Calculations on an isolated neutral Ag–Cd atom pair (lowest-energy electronic state found) with scalar-relativistic r²SCAN yield a HOMO energy at 0.35 Å of -4.55 eV, a HOMO energy at 0.4 Å of -4.11 eV, a HOMO energy at 0.45 Å of -4.51 eV, a HOMO energy at 0.5 Å of -5.11 eV, a HOMO energy at 0.6 Å of -4.27 eV and a HOMO energy at 0.7 Å of -2.49 eV. Calculations on an isolated neutral B–Ti atom pair (lowest-energy electronic state found) with scalar-relativistic r²SCAN yield a HOMO energy at 1.4 Å of -3.90 eV, a HOMO energy at 1.5 Å of -3.83 eV and a HOMO energy at 1.6 Å of -3.90 eV.